Computed values

1. tetragonal FeCu2Al4 (No. 139): r²SCAN ΔH_f -0.18 eV per atom